DFT results

| formula | space group | functional | electrons per atom (filled shells, S 3p) | band centre from the valence band top (filled shells, S 3p) [eV] |
|---|---|---|---|---|
| C6H20N2S6 | P2/c | r²SCAN+rVV10 | 4.1 | -3.06 |